DFT results

| formula | space group | case | theory | surface energy [J/m²] |
|---|---|---|---|---|
| Mg4 O5 Zn1 | C2/m | (100) slab, 4.3 Å thick | DFT-PBEsol | 3.07 |